First-principles data

rev-vdW-DF2 run on IrCp(CO)2 adsorbed on Ir(211) precovered with 1.6 (Cp) per nm², A = 1.82 nm² (remark: this method missed its lab check on clean surfaces; an adsorbate's ring lies on the surface, and has nearly left its metal; a pose with a barely broken bond is lower; an adsorbed state may be short-lived; it may split as it lands) finished: change in adsorption energy relative to the clean surface (positive = weaker binding) = 0.30 eV
optB88-vdW//rev-vdW-DF2 run on CH3 adsorbed on Ru(10-15) precovered with 1.2 dmpd per nm², 1.69 nm² cell, dmpd: 2,4-dimethylpentadienyl (remark: the same calculation in rev-vdW-DF2 missed its lab check on clean surfaces; the clean surface's cell may differ in width) finished: change in adsorption energy relative to the clean surface (positive = weaker binding) = 0.05 eV
RPBE//rev-vdW-DF2 run on O adatom on Rh(111) at an hfac precoverage of 1.3×10¹⁴ cm⁻², 1.57 nm² cell, hfac: hexafluoroacetylacetonate (remark: the same calculation in rev-vdW-DF2 missed its lab check on clean surfaces; the clean surface's cell may differ in width) finished: change in adsorption energy relative to the clean surface (positive = weaker binding) = 0.10 eV